transition-state theory with Eckart tunneling on PW6B95-D3(BJ)//ωB97X-D3(BJ) run on gas-phase reaction WCl5 + Si(OH)2(OSiH3)2 → W(OSi(OH)(OSiH3)2)Cl4 + HCl, second reactant: a molecular model of a geminal silanol; surface modeled: silica (remark: not checked against measurements; overstated, as the saddle lies below the reactants; strong spin-orbit coupling is left out) finished: decadic logarithm of the reaction rate constant in cm³ per molecule per second at 100 °C in the high-pressure limit = -14.5, decadic logarithm of the reaction rate constant in cm³ per molecule per second at 200 °C in the high-pressure limit = -14.9, decadic logarithm of the reaction rate constant in cm³ per molecule per second at 300 °C in the high-pressure limit = -15.1, decadic logarithm of the reaction rate constant in cm³ per molecule per second at 400 °C in the high-pressure limit = -15.3
LAK on r2SCAN geometries run on amorphous InGaZnO4 (cooled at 3 K/ps), Zn atom (neighbours O at 1.90, 1.93, 2.02 and 2.09 Å; nearest metal Zn at 2.88 Å; 2.78 Å from the defect) at interstitial H (charge 0; as H on metal; nearest metals Zn at 1.8 Å, Ga at 2.7 Å, Zn at 2.8 Å, Ga at 3.1 Å and Ga at 3.2 Å) (remark: a learned potential made the glass; this form is never the stable one in HSE06) finished: s-orbital spin population in the atom's PAW sphere = -0.001 electrons, atomic p spin population (PAW sphere) = -0.001 electrons, atomic d spin population ρd within the PAW radius = 0.003 electrons
ωB97X-D3(BJ) run on gaseous RuCpH(CO)2⁺, doublet, cation of: dicarbonyl(cyclopentadienyl)hydridoruthenium finished: energy of zero-point vibrations = 3.024 eV
DFT-r2SCAN run on antipolar orthorhombic (Pbca) Hf0.5Zr0.5O2 doped with 3.12 cat.% Mn, charge-compensated by oxygen vacancies on 1.56% of the O sites, 0 GPa, Zr16Hf15MnO63 quasirandom supercell, single configuration (remark: not checked against measurements) finished: shortest cell edge in the pseudocubic setting = 5.025 Å, middle pseudocubic lattice parameter = 5.094 Å, length of the longest pseudocubic cell edge = 5.247 Å
CCSD(T)//ωB97X-D3(BJ) run on gas-phase electron-impact dissociative ionization As(NH2) + e⁻ → As⁺ + NH2 + 2e⁻ (remark: not checked against measurements; a ground state's spin is unsure; an atom's spin-orbit lowering may be too small) finished: thermodynamic threshold energy at 0 K = 12.29 eV
DFT-r2SCAN run on ordered Hf0.5Zr0.5O2 (Pc), Zr vacancy, overall spin moment 1 μB when the defect charge is -3, 0 μB when it is -4, metastable arrangement when it is -4 (remark: one charge is never the lowest (negative U); the host also self-traps holes; such energies were too low in their lab check) finished: vertical photoluminescence energy for hole capture at charge -4 = 0.26 eV, vertical optical transition energy for hole ionization at q = -3 = 2.62 eV
RPBE run on B at the (10-12)[1-210] symmetric tilt grain boundary in hcp Ru, one solute atom per 0.69 nm² (remark: only its sign in r2SCAN was checked against measurements) finished: solute-induced change in the work of separation per solute atom in the Rice-Wang model, lowest-energy site on either fracture surface (negative = embrittling) = -0.92 eV
r2SCAN ΔSCF on HSE06 geometries run on structural model 3 of SiO2 on (001)-oriented Si, O atom (bonded to 2 Si at 1.63 to 1.65 Å with an angle of 129°; 1.6 Å from the defect's centre; 0.4 Å into the amorphous SiO2 from the interface) at a regular Si-Si bond with added 2 H (charge 0; 0.6 Å into the Si from the interface) in a stack (remark: atoms' shifts narrowly missed their lab check; one small model of the interface; atoms move off their sites; a lower structure may be missing) finished: O 1s BE shift (reference: mean peak position inside the amorphous SiO2, defect absent) = -0.82 eV
ωB97M-V//ωB97X-D3(BJ) run on gas-phase dissociative ionization e⁻ + TaCl4(OtBu) → TaCl4 + OtBu⁺ (rearranged) + 2 e⁻ (remark: not checked against measurements) finished: thermodynamic threshold energy at 0 K = 10.04 eV
DFT-r2SCAN run on amorphous In-Ga-Zn oxide (In:Ga:Zn = 2:1:1), In atom (bonded to 6 O; 3.92 Å from the defect) at an O vacancy holding one H (charge +1; as H on metal; the missing O was bonded to 2 In and 2 Zn; nearest metals Zn at 2.0 Å, In at 2.2 Å, In at 2.2 Å, Zn at 2.5 Å and Zn at 3.5 Å) (remark: such values missed their lab check, which had only other elements; a learned potential made the glass) finished: indium-115 quadrupolar coupling C_Q = -241 MHz, η (EFG) = 0.84
DFT-r2SCAN run on c-indium oxide, H at an interstitial site complexed with an O self-interstitial, charge -1, C3 symmetry, atom: the defect's O, with 1 H, 3 In and 3 O as neighbours finished: Einstein wavenumber ν̃_E in the stiffest direction with the remaining atoms held fixed = 915 cm-1, Einstein wavenumber along the intermediate principal axis (all other atoms fixed) = 543 cm-1, lowest vibrational wavenumber from the single-atom partial Hessian (all other atoms frozen) = 542 cm-1
r2SCAN+rVV10 run on one Bi atom on free-standing monolayer 1H-MoS2 with a 21.8° tilt boundary of pentagons and heptagons, with S-S bonds, where it lands (remark: this method missed its lab check) finished: perpendicular distance from the mid-plane of the sheet = 3.98 Å
ωB97M-V//ωB97X-D3(BJ) run on gas-phase dissociation GeMe3(iPr)⁺ → GeMe3⁺ + iPr (remark: not checked against measurements) finished: dissociation energy D_0 = 1.20 eV
r2SCAN + Boltzmann transport run on fcc iridium (110) surface with one adsorbed hydrogen atom per cell, slab supercell with a 125 Å² surface area per side (remark: this method missed its lab check) finished: 1 − p, with p the Fuchs specularity parameter (0 for specular reflection) = 0.520, ⟨Δρ·d⟩ per surface, average over current directions, thick film = 3.63 μΩ cm nm, thickness-normalized surface resistivity contribution, Δρ·t per surface, thick film, [1-10] current direction = 2.64 μΩ cm nm, thickness-normalized surface resistivity contribution, Δρ·t per surface, thick film, [001] current direction = 4.62 μΩ cm nm, defect cross-section for diffuse scattering = 5.4 Å², defect-induced increase in the resistivity-thickness product, scaled to a defect density of 1 nm⁻² = 0.37 μΩ cm nm
r2SCAN+rVV10 run on amorphous Al2O3 surface bearing 7.2 OH groups per nm², reaction [C2H2N3]H* + MoCl5 → [C2H2N3]MoCl4* + HCl at a full inhibitor layer of 1,2,4-triazole (bound by triazole + OH* → C2H2N3* + H2O; 2.7 per nm²), less one molecule per cell,, 1.11 nm² supercell (remark: not checked against measurements; an unconfirmed saddle; one patch of a glass that a learned potential made; the slab has a lower form) finished: TS energy relative to separated reactants = 1.33 eV, activation energy Ea referenced to the adsorbed state = 3.08 eV
ωB97M-V//r2SCAN+rVV10 run on trimethyl(pyrrolidino)silane adsorbed on amorphous SiO2 with 4.1 F per nm², non-dissociative adsorption, θ = 0.69 nm⁻² (remark: not checked against measurements; one small patch, and a learned potential made the glass; the surface is metastable, as it has a lower form) finished: Ead (negative values indicate attraction to the surface) = -0.76 eV